First-principles data

DFT-LDA run on Li2MgGa in Fm-3m, No. 225 finished: V/N = 15.3 Å^3/atom
r²SCAN run on Zr2NbB6 in P6/mmm, No. 191 finished: V/N = 9.9 Å^3/atom
PET-OMat-S (machine-learned potential) run on InGa3AsSb3 in R3m, No. 160 finished: V/N = 30.1 Å^3/atom
r2SCAN+rVV10 run on Mn6N in P-31m, No. 162, biaxial ε∥ = +0.8%, (0001) plane finished: V/N = 9.8 Å^3/atom
GGA-PBEsol run on Cd5SSe4 in R3m, No. 160 finished: V/N = 27.4 Å^3/atom
r2SCAN+rVV10+SOC run on Cd5ZnS3Se3 in R3, No. 146 finished: V/N = 25.5 Å^3/atom
DFT-LDA run on Ca2Rh3As in R-3m finished: V/N = 16.7 Å^3/atom
GGA-PBEsol run on RuCuAl4 in P3m1, No. 156 finished: V/N = 14.6 Å^3/atom